Simulation summary

| formula | method | remark | log10 of the backward rate constant in s⁻¹ (300 °C, per site at unit coverages) |
|---|---|---|---|
| AlI3* dissociation to AlI2* + I* on the (110) face of the γ phase of TiAl, Al-terminated | harmonic transition-state theory on optB88-vdW//rev-vdW-DF2 | the same calculation in rev-vdW-DF2 missed its lab check on barriers; it probably has a faster way to split; no saddle was found on the path; a reactant or product has no intact minimum | 12.6 |